First-principles data

Calculations on CsIF in I4/mmm with HSE06 yield a theoretical smallest direct gap of 2.988 eV. With PBEsol, we obtain for P substituting for Si (site 7 of 7) in SiC in Cm (14.3% P) a density of states within about 0.4 eV of the Fermi level of 0.094 states/eV per atom. Calculations on the (10-10) surface of layered LiMoO2 in R-3m (6.4 Å film) with r²SCAN yield a density of states within about 0.2 eV of the Fermi level of 0.353 states/eV per atom. Calculations on a sheet of GeI2 in P63mc (4 layers) with r2SCAN+rVV10 yield a hole mass (harmonic mean over directions) of 1.288 m_e. Calculations on a neutral Se vacancy (site 1 of 2) in Cu2ZnSiSSe3 in P1 (40-atom cell) with B3PW91 (remark: doubtful) yield a theoretical widest gap near the Fermi level of 1.435 eV. Calculations on Au4Nb(101) surface in I4/m (t_film = 10.5 Å) with r2SCAN+D3(BJ)+SOC yield a density of states within about 0.2 eV of the Fermi level of 0.564 states/eV per atom. With HSE06, we obtain for PtCo2(100) surface in Pnma (t_film = 7.7 Å) (remark: doubtful: the cells may be in different spin or electronic states, so their differences needn't come from the stated change) a net magnetic moment of 1.52 μB/atom. With HSE06, we obtain for dihafnium nitride(001) surface in Pnnm (t_film = 9.6 Å) (remark: doubtful: it includes the strain energy of another functional's geometry) a surface energy of 2.52 J/m2.